First-principles data

Crystal & Theory & Result \\
\hline
P-4m2 AlGaAs2(100) [zincblende (110)] on Fd-3m Ge(110) & r2SCAN+rVV10 & W$_{sep}$ 2.14 J m-2; closest atomic contact across the interface 2.47 Å; interface dipole potential -0.288 eV \\
Fm-3m Pb(110) on Fm-3m Co2MnSn(110) & r2SCAN+rVV10 & W$_{sep}$ 1.58 J m-2; closest atomic contact across the interface 2.65 Å; work function difference (Pb minus Co$_2$MnSn) -0.672 eV \\
orthorhombic KAs(001) grown on tetragonal CuGaS$_2$(110) & r2SCAN+rVV10 with HSE06 band edges & E$_v$(KAs) - E$_v$(CuGaS$_2$) 1.87 eV; E$_c$(KAs) - E$_c$(CuGaS$_2$) 1.03 eV \\
monoclinic Sr$_2$B$_2$O$_5$(001) with an orthorhombic Sb$_2$S$_3$(100) overlayer & r2SCAN+rVV10 & W$_{sep}$ 0.408 J m-2; closest atomic contact across the interface 2.22 Å; interface dipole potential 1.03 eV \\